{"compound": "orthorhombic BaAgAuSe2", "space_group": "Cmme, No. 67", "method": "PET-OMAD-S (machine-learned potential)", "atomic volume [A^3/atom]": 24.4}